Task: estimate the r2SCAN+rVV10 result for orthorhombic Y₃ThBi₄ (Cmmm, #65).
Answer: volumetric mass density 8.71 g/cc, decomposition energy (negative if stable) 2 meV/atom, cohesive energy 4.75 eV per atom and density of states at the Fermi energy 0.29 per eV per atom

Q: What does r²SCAN give for SmCuAl (P-62m)?
A: The median-to-maximum ratio of the plasma frequencies along the three principal axes is 0.72, the solar-weighted absorptance of a planar surface is 43 %, the visible light transmittance of a film 10 nm thick is 22.5 %, the Q_LSP (−ε′/ε″) at 555 nm is 0.03, the reflectance at 555 nm is 54 % and the polarization contrast in reflectance at 555 nm is 3 points.

Task: estimate the HSE06 result for orthorhombic barium digermanate (BaGe₂O₅) (Cmce, #64).
Answer: computed bandgap 3.98 eV

Q: What does r2SCAN, on the structure from r2SCANh, of the electrons alone, at long wavelengths give for orthorhombic BaAg₂SnS₄ (I222, #23)?
A: The n (r²SCAN) is 2.434 and the optical birefringence from the r2SCAN functional is 0.221.

Q: What does r²SCAN give for a triclinic Cu₂ZnSnTe₂Se₂(11̄0) slab (P1, #1) (remark: may be polar)?
A: The surface energy γ is 0.41 J/m².

Q: What does rev-vdW-DF2 give for monoclinic Bi₃SbTe₂ (C2/c, #15)?
A: The volume is 33.0 Å³/atom.

Task: estimate the Boltzmann equation in r2SCAN result for orthorhombic terbium(III) telluride (Tb₂Te₃) (Fddd, #70).
Answer: ratio of coherence conductivity κc to total lattice thermal conductivity κL at room temperature (BTE with the r2SCAN functional) 6.94 %, ratio of κL in the most conductive direction to that in the least conductive at room temperature (Boltzmann transport, r²SCAN) 1.11, 300 K lattice thermal conductivity (LTC) in the lowest-κ direction from r2SCAN Boltzmann transport calculations 2.07 W/m-K, mean relative phonon linewidth at room temperature (r2SCAN) 1.2 % and orientation-averaged phonon thermal conductivity at room temperature from r²SCAN Boltzmann transport calculations 2.15 W/m-K

Q: What does r²SCAN give for scheelite-type praseodymium arsenate?
A: The G is 61 GPa and the E-modulus is 161 GPa.

Q: What does r²SCAN give for orthorhombic Sc₃GeSe₂ (Immm, #71)?
A: The λep⟨(ħω)²⟩ in r²SCAN, including any correction for spin–orbit coupling is 126 meV², the logarithmic moment ω_log of the Eliashberg spectral function at the r2SCAN level, after any spin-orbit correction is 21.8 meV and the Bc(0 K) is 0 mT.

Task: estimate the r²SCAN result for florenskyite (TiFeP).
Answer: volume 12.6 Å³/atom

Task: estimate the phonons alone in r2SCAN, at 300 K result for hexagonal Ti₂MoB₆ (P6/mmm, #191) (spin-orbit: if heavy).
Answer: phonon contribution to the electrical resistivity at room temperature at the r2SCAN level, with any spin-orbit coupling (SOC) correction included 12.32 μΩ cm and r2SCAN electron mean free path at room temperature, including any spin-orbit correction 10.6 nm

Task: estimate the Boltzmann equation in r2SCAN+rVV10 result for orthorhombic ordered CdTe₀.₈S₀.₂ (Imm2, #44).
Answer: ratio of coherence conductivity κc to total lattice thermal conductivity κL at room temperature (BTE with the r2SCAN functional) 4.05 %, κL,max/κL,min (r2SCAN+vdW, 300 K) 1.26, lowest directional κL at room temperature (r2SCAN+vdW) 2.57 W/m-K, mean phonon Γ/ω (r2SCAN+vdW, 300 K) 2.6 % and orientation-averaged phonon thermal conductivity at room temperature from r²SCAN Boltzmann transport calculations 2.94 W/m-K